Calculated properties

non-crystalline In-Ga oxide of metal composition In:Ga = 1:5, Ga atom (bonded to 5 O; 2.85 Å from the defect) at an O vacancy holding two H (charge 0; as two H on metals; the missing O was bonded to 3 Ga; nearest metals Ga at 2.0 Å, Ga at 2.0 Å, Ga at 2.5 Å, Ga at 3.2 Å and Ga at 3.6 Å) by r²SCAN (remark: such values missed their lab check; a learned potential made the glass; the sign means little, as η is near 1) => ⁷¹Ga quadrupole coupling constant (C_Q) 17.7 MHz, electric-field-gradient (EFG) asymmetry η 0.99
extra In atom in amorphous SiOₓ with x = 1.5, charge state 0, averaged over the lowest-energy site in each cell by r²SCAN (remark: this method missed its lab check; the glass is a bond-switching model) => distance between In and the closest atom 2.75 Å
V_O near the m-HfO$_2$(001)/a-SiO$_2$ interface, 6.0 Å into the amorphous SiO2 from interface 1, total charge 0, reaction: Si-Si + H2 → Si-H + H-Si by r2SCAN+rVV10 + transition-state theory with a kT/h prefactor (remark: one path at one site in one model; an end point may not be fully relaxed; not checked against measurements) => log10 of the ZPE-corrected reverse rate constant in s⁻¹ at 125 °C -17.5, log10 of the ZPE-corrected reverse rate constant in s⁻¹ at 400 °C -4.9
a-Si$_3$N$_4$ with 4.3 NH$_2$/nm² and 4.3 NH/nm², reaction [C2F3O2]* + MoCl5 → Cl* + [C2F3O2]MoCl4 at a full inhibitor layer of CF3COOH (bound by CF3COOH + NH2* → C2O2F3* + NH3; 3.4 per nm²), less one molecule per cell,, simulation cell cross-section 1.16 nm² by r2SCAN+rVV10 (remark: one patch of a glass that a learned potential made; the slab has a lower form) => net Bader charge of the reacting Si atom at the TS 3.05 e, net Bader charge of the reacting O atom at the TS -1.27 e, net Bader charge of the reacting Mo atom at the TS 2.10 e, net Bader charge of the reacting Cl atom at the TS -0.55 e
missing Si atom near the interface of SiO$_2$ on the polar faces of 4H-SiC, depth 3.2 Å in the 4H-SiC, SiO$_2$ on Si-face (0001), interface 1 by r²SCAN (remark: one site in one model; the defect moves or rebonds away from this site; the same calculation in HSE06 missed its lab check) => (+2/+1) charge transition level above the VBM of 4H-SiC 0.78 eV, (+1/-1) charge transition level above the VBM of 4H-SiC 1.22 eV
slab model of the monoclinic HfO$_2$ (011) surface (P21/c, free-standing, 8 cation layers), adsorbate density 3 HCl/37 Å² on each face by r2SCAN+rVV10 (remark: not checked against measurements) => cation layer 1–2 spacing change vs. bulk (layer 1 at surface, avg. of both sides) 0.6 %, cation layer 2–3 spacing change vs. bulk (layer 1 at surface, avg. of both sides) -0.7 %, cation layer 3–4 spacing change vs. bulk (layer 1 at surface, avg. of both sides) 1.6 %, cation layer 4–5 spacing change vs. bulk (layer 1 at surface, avg. of both sides) -0.1 %
a free-standing (110) film of 6 cation layers cut from tetragonal (P42/nmc) Hf0.5Zr0.5O2, indexed on a 3.6 × 3.6 × 5.2 Å cell, Hf and Zr in alternate planes, with 1 HF taken up on each face per 26 Å² cell by r2SCAN+rVV10 (remark: not checked against measurements; it may have no barrier to the lower form; only metastable) => separation of cation layers 1 and 2 (layer 1 outermost, mean of the two faces) 2.602 Å, separation of cation layers 2 and 3 (layer 1 outermost, mean of the two faces) 2.522 Å, separation of cation layers 3 and 4 (layer 1 outermost, mean of the two faces) 2.545 Å
Cl on the Si site at the (114)[1$\bar{1}$0] symmetric tilt grain boundary in C11b MoSi$_2$, replacing silicon 2.5 Å from the grain-boundary plane, one solute atom for every 0.81 nm² by r²SCAN (remark: not checked against measurements) => E$_{seg}$ relative to a substitutional site in bulk MoSi$_2$ (negative if bound) -0.73 eV
AlClI$_2$ adsorbate on the Al/Sc-terminated Al$_3$Sc(111) facet by RPBE//rev-vdW-DF2 (remark: the same calculation in rev-vdW-DF2 missed its lab check on binding energies) => harmonic free energy of adsorption at 10 Pa and 200 °C 0.17 eV, harmonic free energy of adsorption at 10 Pa and 300 °C 0.43 eV, harmonic free energy of adsorption at 10 Pa and 400 °C 0.69 eV
fragmentation of gaseous Pb(OH)$_4$ into Pb(OH)$_3$ and OH⁻ upon electron capture by PBE0-D3(BJ)//ωB97X-D3(BJ) (remark: not checked against measurements) => thermodynamic energy threshold E$_{thr}$ at 0 K 0.74 eV
dissociation of gaseous RuH(PF$_3$)$_2$ into RuH(PF$_3$) and PF$_3$ by PBE0-D3(BJ)//ωB97X-D3(BJ) (remark: not checked against measurements) => bond dissociation energy D_0 1.71 eV
gaseous TaCl, name: tantalum monochloride by B2GP-PLYP-D3(BJ)//ωB97X-D3(BJ) (remark: the singlet is spin-contaminated, so the true gap is probably about twice this; a ground state's spin is unsure; spin-contaminated) => S–T gap E$_{singlet}$ − E$_{triplet}$ (without ZPVE) 0.27 eV